ordered In0.5Al0.5Sb (R3m, rhombohedral) (lattice fixed to that of GaAlSb2) was studied in DFT (LDA), where its bulk modulus B equals 77 GPa.
In2Ga2NAs3 (R3m, rhombohedral) was studied in PET-OMat-S (machine-learned potential), where its bulk modulus B equals 62 GPa.
Zn2SSe (P-4m2) was studied in Stillinger-Weber (force field), where its bulk modulus B equals 84 GPa.
Experiment gives AlP (F-43m) a bulk modulus of 95 GPa. wurtzite aluminum phosphide (P63mc, hexagonal) was studied in PET-OMat-S (machine-learned potential), where its bulk modulus B equals 83 GPa.
Within PET-OMat-S (machine-learned potential), Cu3In5 (Pm, monoclinic) is found to have a bulk modulus B of 48 GPa.
MnFePtCo5 (Pmmm, orthorhombic) was studied in SevenNet-0 (machine-learned potential), where its bulk modulus B equals 163 GPa.
Within PET-MAD-S 1.6 (machine-learned potential), ordered Hf0.5Zr0.5Ge0.5Si0.5O4 (P-1, triclinic) is found to have a bulk modulus B of 243 GPa.
Within Stillinger-Weber (force field), ordered Hg0.5Zn0.5Se0.25Te0.75 (Pm, monoclinic) is found to have a bulk modulus B of 51 GPa.
Within PET-OMat-S (machine-learned potential), CoRu (Cmcm, orthorhombic) is found to have a bulk modulus B of 228 GPa.
ordered CuMnP0.5As0.5 (P4mm, tetragonal) was studied in PET-OMat-S (machine-learned potential), where its bulk modulus B equals 98 GPa.
KLaHf2O6 (Pmm2, orthorhombic) was studied in MACE-MPA-0 (machine-learned potential), where its bulk modulus B equals 144 GPa.
Ca3ZnCu2O6 (P2/m) was studied in SevenNet-0 (machine-learned potential), where its bulk modulus B equals 114 GPa.
InGaBSb3 (P3m1, trigonal) was studied in PET-OMAD-S (machine-learned potential), where its bulk modulus B equals 54 GPa.
ordered Mg2Sn0.5Si0.5O4 (F-43m, cubic) was studied in MACE-MPA-0+D3(BJ) (machine-learned potential), where its bulk modulus B equals 166 GPa.
Within PET-OMAD-S (machine-learned potential), LiAgIn2S4 (I-4, tetragonal) is found to have a bulk modulus B of 46 GPa.
Within PET-OMat-S+D3(BJ) (machine-learned potential), Bi3SbTe6 (R-3m, rhombohedral) is found to have a bulk modulus B of 38 GPa.